## Li2MnF6 (P42/mnm)
r²SCANh results
ΔEf: -2.97 eV per atom

## orthorhombic VSb (vanadium monoantimonide) (Cmcm)
r2SCAN results
ΔEf: -0.28 eV per atom

## hexagonal Ir5La (P6/mmm)
r2SCAN results
ΔEf: -0.31 eV per atom

## Pm2Ac3AsS3 (P3m1)
r²SCAN+rVV10 results
ΔEf: -1.94 eV per atom

## orthorhombic F5Mn4N (Cmmm)
r²SCAN+U results
ΔEf: -2.22 eV per atom

## monoclinic ZnS2O7 (zinc pyrosulfate) (C2)
HSE06 results
ΔEf: -1.36 eV per atom

## monoclinic AuNa3O2 (C2/m)
r2SCAN results
ΔEf: -1.20 eV per atom

## hexagonal GePt3Sc2 (P63/mmc)
r2SCAN results
ΔEf: -1.08 eV per atom

## cubic Ba2CoNbO6 (Fm-3m), no spin
r²SCAN+U results
ΔEf: -2.74 eV per atom

## tetragonal CsCuF5Tl2 (P4/mbm)
r2SCAN results
ΔEf: -2.12 eV per atom

## tetragonal H5PdRb3 (P4/mbm)
r2SCAN results
ΔEf: -0.33 eV per atom

## BIBO (BIBO)
r2SCAN results
ΔEf: -2.29 eV per atom

## tetragonal BaF6Ni2 (P4/mmm)
r²SCAN+U results
ΔEf: -2.92 eV per atom

## tetragonal Cl2O (hypochlorous anhydride) (I41/amd)
r2SCAN results
ΔEf: 0.22 eV per atom

## orthorhombic Be3Co (Pmmn)
r2SCAN results
ΔEf: -0.21 eV per atom

## cubic MgSiF6 (magnesium fluosilicate) (Fm-3m)
r2SCAN results
ΔEf: -3.61 eV per atom

## rhombohedral AsKNiO4 (R-3)
r²SCAN+rVV10 results
ΔEf: -1.63 eV per atom

## orthorhombic CeGeRh (Pnma)
r2SCAN results
ΔEf: -0.95 eV per atom

## orthorhombic B6LaV2 (Immm)
PBE results
ΔEf: -0.65 eV per atom

## cubic CdNi4Sm (F-43m)
r2SCAN results
ΔEf: -0.29 eV per atom

## cubic AgMg7 (Im-3m)
PBE results
ΔEf: -0.02 eV per atom

## orthorhombic GeSiY (Cmcm)
r2SCAN results
ΔEf: -0.60 eV per atom

## tetragonal Cl8CrGa2Hg (P-4)
r²SCAN+U results
ΔEf: -1.16 eV per atom

## monoclinic Cl2H4ScY (Pm)
r²SCAN+rVV10 results
ΔEf: -1.29 eV per atom

## rhombohedral Hf2O12Sn3Ta2 (R3m)
r²SCAN+rVV10 results
ΔEf: -2.71 eV per atom

## orthorhombic BCTa2 (Pmmn)
r2SCAN results
ΔEf: -0.78 eV per atom

## Y2Th4Ni2Zn (Immm)
r²SCAN+rVV10 results
ΔEf: -0.17 eV per atom

## rhombohedral Hf3Pb (R3m)
r2SCAN results
ΔEf: 0.02 eV per atom

## orthorhombic CuNi4P3Y (Cmcm)
r2SCAN results
ΔEf: -0.74 eV per atom

## tetragonal ordered ZnTe0.25S0.75 (I-42m)
r²SCAN+rVV10 results
ΔEf: -0.82 eV per atom

## monoclinic BaN2Si (C2/c)
HSE06 results
ΔEf: -1.09 eV per atom

## ReIr4Be4Si (R3m)
r2SCAN results
ΔEf: -0.50 eV per atom